Computed values

When orthorhombic Sc₂TiN₃ in Cmmm, orthorhombic is calculated with WC (remark: doubtful: it includes the strain energy of another functional's geometry), the ΔEf is -2.28 eV atom⁻¹.

When MgCd2SnSe4 in Imm2 is calculated with r²SCAN+rVV10, the ΔEf is -0.45 eV atom⁻¹.

When La4Pd3Rh in P-1 (P1 order with 50% unlike pairs) is calculated with HSE06 (remark: doubtful: it includes the strain energy of another functional's geometry), the ΔEf is -0.95 eV atom⁻¹.

When rhombohedral Al₃NO₇ in R3m, rhombohedral is calculated with RPA@r²SCAN, the ΔEf is -2.19 eV atom⁻¹.

When cubic ZrPtPb in F-43m, cubic is calculated with LDA, the ΔEf is -0.80 eV atom⁻¹.

We ran r²SCAN+D3(BJ) on hexagonal Ni₃GeSe₂ in P6₃/mmc, hexagonal and found that its ΔEf is -0.24 eV atom⁻¹.

We ran r²SCAN+rVV10 on tetragonal YHfSb in P4/nmm, tetragonal (remark: doubtful: it includes the strain energy of another functional's geometry) and found that its ΔEf is -0.87 eV atom⁻¹.

When monoclinic SnWO₅ in C2, monoclinic is calculated with HSE06 (remark: doubtful: it includes the strain energy of another functional's geometry), the ΔEf is -1.83 eV atom⁻¹.

We ran r²SCAN on orthorhombic HfPt in Pmma, orthorhombic and found that its ΔEf is -1.09 eV atom⁻¹. As measured, HfPt (phase not stated) has a formation enthalpy of -226.7 kJ/mol, or -1.175 eV/atom (crystal structure not reported).

When orthorhombic Ga₄NAs₃ in Pmm2, orthorhombic is calculated with LDA (remark: doubtful: it includes the strain energy of another functional's geometry), the ΔEf is -0.32 eV atom⁻¹.

When tetragonal Sc₂MnPt₉ in I4/mmm, tetragonal is calculated with PBEsol (remark: not the ground state), the ΔEf is -0.79 eV atom⁻¹.

When rhombohedral Zr₃PO in R-3, rhombohedral is calculated with HSE06 (remark: doubtful: it includes the strain energy of another functional's geometry), the ΔEf is -1.61 eV atom⁻¹.

When triclinic CsS₃ in P-1, triclinic is calculated with r²SCAN, the ΔEf is -0.69 eV atom⁻¹.

We ran r²SCAN+D3(BJ) on rhombohedral YAuSTe in R-3m, rhombohedral and found that its ΔEf is -1.29 eV atom⁻¹.

We ran HSE06 on CaBi2TiO6 in R3 (remark: doubtful: it includes the strain energy of another functional's geometry) and found that its ΔEf is -2.17 eV atom⁻¹.

When baddeleyite TiO₂ is calculated with PBEsol, the ΔEf is -3.14 eV atom⁻¹. Experiment gives TiO2 (phase not stated) a formation enthalpy of -939.7 kJ/mol (298.15 K).

When trigonal Pb₃SSe₂ in P-3m1, trigonal is calculated with PBEsol, the ΔEf is -0.54 eV atom⁻¹.

When tetragonal Cr₃NiAl₄ in P4/mmm, tetragonal is calculated with PBEsol, the ΔEf is -0.13 eV atom⁻¹.

We ran r²SCAN+D3(BJ) on triclinic C₁₆H₄₈Ge₄Al₂P₂ in P-1, triclinic and found that its ΔEf is -0.20 eV atom⁻¹.

We ran HSE06+D3(BJ) on Ca6SO2Br6 in P-31m and found that its ΔEf is -2.52 eV atom⁻¹.

We ran TM on orthorhombic SrNiPb₂ in Cmcm, orthorhombic (remark: doubtful: it includes the strain energy of another functional's geometry) and found that its ΔEf is -0.23 eV atom⁻¹.

When monoclinic Na₄HClBr₂ in P2/m, monoclinic is calculated with PBEsol, the ΔEf is -1.31 eV atom⁻¹.

We ran MACE-MPA-0 (machine-learned potential) on RuCo2AlC in P4/mmm and found that its ΔEf is -0.20 eV atom⁻¹.

When Cs2BaIrO4 in I-4m2 is calculated with HSE06 (remark: not the ground state), the ΔEf is -1.46 eV atom⁻¹.